Crystal; Space group; Case; Method; Remark; Result
wurtzite aluminum nitride; P6_3mc, #186; As_Al center, total spin moment of 1 μB in the -1 charge state and 0 μB in the -2 charge state; HSE06; one charge is never the lowest (negative U); "mass-weighted structural difference ΔQ = (Σ m_i ΔR_i²)^½ between charge states -1 and -2 1.84 amu^½ Å; max. atomic displacement, -1/-2 0.24 Å"
TiC; Fm-3m; Y migration by the vacancy mechanism, on Ti's site, paired with a vacancy of Ti; r²SCAN; -; "Bader charge on Y at the saddle point 1.60 e; μ(Y) at the transition state 0 μ_B; V_rel (saddle point) 14.1 Å^3; d_min(Y-C) at the TS 2.27 Å; d_min(Y-Ti) at the TS 2.79 Å"
amorphous indium-gallium oxide (1:1 In:Ga); -; O atom (of those within 4 Å) whose 1s level changes most at an O vacancy (charge 0); r2SCAN with half a core hole; "such values missed their lab check; a learned potential made the glass; some sites may ionize in a larger cell; some sites aren't minima in HSE06; some sites include a lasting rearrangement of the glass"; "center of gravity of the O K-edge absorption spectrum between 528 and 548 eV (broadened by 1 eV, calibrated against the measured peak of ZnO, highest of 32 sites) 539.52 eV; 1σ of the O K-edge XANES centroid (N = 32 sites) 0.38 eV; center of gravity of the O K-edge absorption from 528 to 548 eV (mean of the 5 sites coordinated to 3 Ga, 1 eV broadening, energy scale calibrated to the measured ZnO peak) 538.95 eV; normalized first moment of the O K-edge XAS (528 to 548 eV, 1 eV broadening, aligned to the measured ZnO peak), averaged across the 11 sites with bonds to 2 In and 1 Ga 538.57 eV; normalized first moment of the O K-edge XAS (528 to 548 eV, 1 eV broadening, aligned to the measured ZnO peak), averaged across the 3 sites with bonds to 2 In and 2 Ga 538.55 eV; center of gravity of the O K-edge absorption from 528 to 548 eV (mean of the 3 sites coordinated to 3 In, 1 eV broadening, energy scale calibrated to the measured ZnO peak) 538.57 eV"
ordinary Si–O bond in the vicinity of the interface of amorphous La2O3 on amorphous SiO2; -; 2.7 Å into the amorphous SiO2 from interface 1, total charge 0, reaction: Si-O + HCl → Si-Cl + H-O; r²SCAN; "one path at one site in one model; only H's modes are counted; not checked against measurements"; "ZPE(TS) − ZPE(initial state), H isotope -0.030 eV; ZPE correction to the forward barrier (D) -0.021 eV; ΔE_ZPE,rev (H) -0.126 eV; ZPE correction to the reverse activation energy (D) -0.089 eV; zero-point energy correction to the reaction energy, with hydrogen 0.096 eV; ZPE correction to the reaction energy (D) 0.068 eV"
zinc blende Zn0.67Mg0.33O with Ca on 4.17% of the cation sites; -; stress-free, one quasi-random Zn30Mg16Ca2O48 cell; r2SCAN+rVV10; -; "mean atomic charge of Zn from Bader analysis 1.26 e; mean atomic charge of Mg from Bader analysis 1.73 e; mean atomic charge of Ca from Bader analysis 1.52 e; mean atomic charge of O from Bader analysis -1.43 e"
SiF2I* dissociation to SiF2* + I* on the CoSi2(110) surface exposing both Co and Si; -; -; RPBE//rev-vdW-DF2; not checked against measurements; energy of reaction with all species adsorbed separately 0.15 eV
8-formula-unit CaTiO3 perovskite supercell with 2 Ba substituted for Ca and 2 Hf for Ti; -; one special quasirandom structure, stress-free, monoclinic Cc; r2SCAN+rVV10; not checked against measurements; "effective coordination number (ECN) of calcium 7.6; largest deviation of Ca from its ideal lattice site 0.48 Å; average Ti–ligand bond length 1.935 Å; shortest nearest-neighbour bond length at Ti sites 1.810 Å; effective coordination number (ECN) of titanium 5.2; largest deviation of Ti from its ideal lattice site 0.22 Å"
beta-Ga2O3; C2/m; Mo on Ga's site, charge 0, spin 3/2, on the Ga site with 6 O at a mean 2.00 Å, about Cs symmetry, nucleus: Mo with 6 O at 2.06 to 2.13 Å, part of the defect and with the most spin; HSE06; not checked against measurements; "⁹⁵Mo quadrupolar coupling constant C_Q -2.53 MHz; η_Q 0.29"
hydrolysis of the W–O bond in the WO3 cluster model WO2(OH)-OWO2OH by H2O in aqueous solution; -; extra explicit H2O: 6, medium: pure water, reaction: hydrolysis; r2SCAN-D4/SMD//B3LYP-D4; "this method missed its lab check; the metal has fewer neighbors than in many solids, so may react far more easily than its film; the metal may hold too few waters; ωB97M-V's barriers on metals are below measured ones; forms with a further bridge, which can be much lower, were left out"; "largest free energy barrier at 25 °C measured from the reactants or any preceding minimum 50.8 kJ/mol; log10 of the Eyring rate constant per bond (s⁻¹) in pure water at 25 °C 3.9"
loss of one H atom from adsorbed CH2C(CH)CH2 to the surface, forming CH2C(C)CH2* and H*, on Al-terminated NiAl(100); -; -; r2SCAN+rVV10//rev-vdW-DF2; not checked against measurements; energy of reaction with all species adsorbed separately 0.46 eV
alpha-Al2O3; R-3c; C on O's site next to Si on Al's site, in its lowest form at each charge; HSE06; "the supercell may bias an open shell's anisotropy; not checked against measurements"; "P_min (q = +1, E_F at VBM), lowest principal value of the elastic dipole tensor P_ij (P > 0 for expansion) -2.3 eV; intermediate principal value of the elastic dipole tensor (positive = expansive) for charge state +1, Fermi level at the VBM 1.3 eV; maximum eigenvalue of the elastic dipole tensor P_ij for q = +1 and E_F = E_VBM (positive = expansive) 12.2 eV"
freestanding monolayer h-BN; -; one impact of a neutral 5 eV F atom, incident along the normal, aimed at a point 0.1 Å from the highest B atom, on a line that passes 0.10 Å from B at the top and 1.38 Å from N at the top, slab at 0 K, at the moment of the greatest force on the projectile; PBEsol on r2SCAN geometries; "not checked against measurements; one trajectory, not a mean"; P.E. w.r.t. the resting slab and a non-interacting projectile 2.74 eV
Zr_Ir defect 0.6 Å beneath the Si-terminated (011) surface of IrSi; -; c > a > b cell setting, Zr does not stay on the site when relaxed; rev-vdW-DF2; "this method missed its lab check on pure metals; reference state: a whole plane shifted sideways, so it may depend on the slab's size"; solute segregation energy (zero at the corresponding site 3.5 Å deep, negative where this site is more stable) -0.17 eV
adsorbate-free Co(0001); -; reaction H2O → OH* + H* (dissociative adsorption), 0.84 nm² supercell; r2SCAN+rVV10; -; "R(H-O) in the transition-state geometry, bond broken 1.24 Å; lower bound on the TS imaginary frequency 1213 1/cm"
monolayer WSe2; -; etch step Cl2(g) → Cl (held as an anion, near the surface but with no covalent bond to it) + Cl (on 1 Se) (Cl2 breaking its Cl-Cl bond), cell area 1.51 nm²; RPBE//r2SCAN+rVV10; not checked against measurements; "energy of adsorption before reaction (negative = favourable) 0.03 eV; ΔE_rxn from isolated reactants to product 1.17 eV"
non-crystalline In–Ga–Zn oxide with [In]:[Ga]:[Zn] = 1:3:6; -; "Zn atom (with a share of the trapped electrons; neighbours O at 1.98, 2.01 and 2.16 Å; nearest metal Zn at 2.55 Å; 1.67 Å from the defect) at an O vacancy (charge 0; the missing O was bonded to 1 In, 1 Ga and 2 Zn; nearest metals Zn at 1.6 Å, Zn at 1.7 Å, In at 2.2 Å, Ga at 2.4 Å and Zn at 2.8 Å)"; r²SCAN; "not checked against measurements; a learned potential made the glass; with the core hole its sign may differ"; "initial-state zinc 1s core-electron binding energy minus its mean value in the film without defects 0.76 eV; initial-state Zn 1s core-level binding energy shift relative to the same atom in the defect-free structure 0.60 eV"
reaction Pt(acac)2(g) + 4 chd(g) → Pt(s) + 2 Hacac(g) + 4 C6H6(g) + 3 H2(g); -; Hacac: acetylacetone (enol), acac: acetylacetonate, chd: 1,3-cyclohexadiene; CCSD(T) with measured sublimation enthalpies; -; ΔH(298 K) of reaction -2.57 eV
InGaZnO4 (amorphous, quench rate = 3 K/ps); -; "O atom (bonded to 1 In, 1 Ga and 1 Zn; 3.42 Å from the defect) at interstitial H (charge -1; as a hydroxyl; nearest metals Ga at 2.4 Å, Zn at 2.4 Å, In at 2.5 Å, In at 2.8 Å and Ga at 3.3 Å)"; r²SCAN; "such values missed their lab check; a learned potential made the glass; it may ionize in a larger cell; metals trap two of the electrons, and in HSE06 such forms are almost never as stable as charge +1; includes a lasting rearrangement of the glass"; "¹⁷O quadrupolar coupling constant C_Q 5.22 MHz; asymmetry parameter η of the electric field gradient tensor 0.25"
decomposition step of surface-bound cyclic CCH2CH2CHCHCH2CH2CH to cyclic CCH2CH2CHCHCH2CHCH plus adsorbed H on Rh(100); -; -; rev-vdW-DF2; -; "breaking C-H bond distance at the TS 1.37 Å; absolute value of the transition-state imaginary frequency, frozen slab 492 1/cm; Bader charge on the adsorbate in the transition state (net) -0.31 e; zero-point energy correction to the forward activation energy -0.11 eV"
monoclinic hafnium oxide; P2_1/c, #14; In_Hf–S_O complex, charge 0, spin 1/2, on the O site with 3 Hf at a mean 2.08 Å, about C1 symmetry, nucleus: In with 5 O at 2.07 to 2.38 Å and 1 S at 2.36 Å, part of the defect, 2.36 Å from the atom with the most spin; DD-PBE0 on HSE06 geometries; "this charge is never the stable one; the isotropic part lacks core polarization"; "¹¹⁵In isotropic hyperfine constant 54.8 MHz; ¹¹⁵In dipolar hyperfine coupling T (A∥ = A_iso + 2T) 9.78 MHz"
wurtzite GaN; P63mc; Li on Ga's site next to interstitial F, net spin 1 μB at charge -2 and 0 μB at charge -3; DD-r2SCAN; "the pair isn't bound at some charges; such values missed their lab check"; "Franck–Condon relaxation energy in charge state -2 after a vertical transition from charge state -3 1.01 eV; HR factor, q = -2, starting at the q = -3 geometry 28; effective phonon frequency ħΩ for charge state -2 in the -2/-3 configuration coordinate diagram 33 meV; Franck–Condon relaxation energy in charge state -3 after a vertical transition from charge state -2 1.07 eV; HR factor, q = -3, starting at the q = -2 geometry 26; effective phonon frequency ħΩ for charge state -3 in the -2/-3 configuration coordinate diagram 37 meV"
bare Ge(100) in the p(2×2) buckled-dimer reconstruction; -; "W atom (in F4W; bonded to 4 F, and to 3 Ge of the surface) of the adsorbed product of the step WF5* → WF4* + F* (earlier: WF6 dissociates at its bond to F), adsorption density 0.78 nm⁻²"; r2SCAN+rVV10; the product may have lower forms; "shortest W–F bond length 1.84 Å; d_max(W–F) 1.93 Å; minimum adsorbate–substrate bond length d(W–Ge) 2.62 Å; largest W(adsorbate)–Ge(surface) bond distance 2.87 Å; height relative to the topmost heavy atom of the surface before adsorption 0.9 Å"
near-interface Si dangling bond with three C neighbours in SiO2 on the polar 4H-SiC surfaces; -; 0.8 Å into the 4H-SiC from interface 1, the Si face, (0001), of 4H-SiC against SiO2, total charge 0, reaction: Si• + HCl → Si-Cl + H; HSE06; "one path at one site in one model; an end point may not be fully relaxed; not checked against measurements"; reaction energy from isolated reactants to isolated products 1.70 eV
aqueous Si–N cleavage of the Si(NH2)F2-N(SiH3)2 cluster model of SiN_x with water as the reactant and NH3 as the promoter; -; 3 added explicit waters, c(etchant) = 1 mol/L, along the associative path; PBE0-D3(BJ)/SMD//B3LYP-D4; this method missed its lab check; "TS4 Gibbs free energy w.r.t. reactants at infinite separation (Si–O bond making, 25 °C) 8.7 kJ/mol; Gibbs free energy change from the separated reactants to the fourth intermediate (an adduct) at 25 °C -15.7 kJ/mol; Gibbs free energy at 25 °C of adduct intermediate Int5 referenced to the infinitely separated reactants -28.7 kJ/mol; G(TS6) − G(separated reactants), H transfer, 25 °C -5.9 kJ/mol; relative free energy ΔG of the adduct intermediate Int6 at 25 °C with the separated reactants taken as zero -10.8 kJ/mol; relative Gibbs energy of transition state 7 (separated reactants = 0), Si–N bond cleavage, 25 °C -2.9 kJ/mol"
amorphous indium-gallium oxide (2:1 In:Ga); -; "O atom (of a hydroxyl; neighbours In at 2.12 Å (which has 6 O), In at 2.17 Å (6 O), In at 2.34 Å (6 O); H at 0.998 Å; 1.0 Å from the defect) at interstitial H (charge +1; as a hydroxyl; nearest metals In at 2.4 Å, In at 2.4 Å, In at 2.7 Å, Ga at 2.7 Å and Ga at 2.9 Å), 1 eV broadening, energies calibrated against the measured ZnO peak"; LAK with a full core hole on r2SCAN geometries; "such values missed their lab check; a learned potential made the glass"; "O K-edge absorption onset at a cross section of 0.25 Mb 533.38 eV; centre of gravity of the oxygen K-edge X-ray absorption spectrum over 528–548 eV 539.53 eV; oxygen K-edge absorption peak energy (1st of 4 peaks) 534.9 eV; O K-edge XAS peak position (peak 2 of 4) 537.0 eV; O K-edge XANES peak position (peak 3 of 4) 538.9 eV; O K-edge NEXAFS peak position (4th of 4) 545.7 eV"
Ge_Ni defect 0.1 Å beneath the Ni/Si-terminated (010) surface of NiSi; -; c > a > b cell setting, Ge does not stay on the site when relaxed; RPBE on rescaled rev-vdW-DF2 geometries; the same calculation in rev-vdW-DF2 missed its lab check on pure metals; "E_f(Ge_Ni) vs. solid Ge and FM bulk Ni 0.64 eV; solute segregation energy (zero at the corresponding site 5.0 Å deep, negative where this site is more stable) -2.42 eV"
V_O with added S near the a-HfO2/a-SiO2 interface; -; d_int = 1.2 Å (in a-HfO2, from interface #1); TASK; "one site in one model; the defect moves or rebonds away from this site; includes a wider rearrangement of the stack; the same calculation in HSE06 missed its lab check"; thermodynamic charge-state transition energy (+4/0) measured from the valence band top of amorphous HfO2 1.30 eV
TiAl3; I4/mmm; P trapped at a vacancy of Ti; RPBE on rescaled r2SCAN geometries; not checked against measurements; "common logarithm of the vacancy content per matrix atom that puts half of the P in P–vacancy complexes at 100 °C -30.4; common logarithm of the vacancy content per matrix atom that puts half of the P in P–vacancy complexes at 400 °C -17.4; common logarithm of the vacancy content per matrix atom that puts half of the P in P–vacancy complexes at 800 °C -11.4"
regular Si-Si bond with added Cl near the SiO2/Si(001) interface (model 3); -; 1.6 Å deep in Si, measured from interface 1; TASK; "one site in one model; one charge is only metastable; the passivant doesn't stay bonded at the defect; the defect moves or rebonds away from this site; its depth differs with its charge; the same calculation in HSE06 missed its lab check"; ε(+1/0) − E_VBM, Si -0.18 eV
3C-silicon carbide; F-43m, #216; C_Si–V_Si complex, 3C polytype, charge -1, spin 3/2, about Cs symmetry, nucleus: Si with 4 C at 1.83 to 1.94 Å, 3.51 Å from the atom with the most spin, mean of 2 alike; HSE06; the isotropic part lacks core polarization; "²⁹Si a_iso 8.45 MHz; ²⁹Si anisotropic hyperfine parameter b (with A∥ = a + 2b) -0.22 MHz"
bare tetragonal SrTiO3(001), TiO2-ended; -; ordered monolayer of the phosphonic acid C12H27O3P (R-PO(OH)2 → RPO3H* + H*, R = dodecyl, H* on a surface anion), 3.3 molecules per nm², 1 per cell; optB88-vdW on rev-vdW-DF2 geometries; "this kind of calculation missed its lab check; such changes were mostly too negative"; work function shift ΔΦ on coating (vacuum-level step, excluding band bending) -0.89 eV
free-standing (001) slab of antipolar orthorhombic (Pbca) Hf0.5Zr0.5O2 with 6 cation layers; -; indexed on a 10.0 × 5.2 × 5.1 Å cell, Hf and Zr in alternate planes, bare, doped with 1 Ge for Hf per 53 Å² cell, dopants in the outermost cation layer; r2SCAN on r2SCAN+rVV10 geometries; the same calculation in r2SCAN+rVV10 missed its lab check; energy change on moving Ge from the film's middle to the site, negative if favorable -1.281 eV per Ge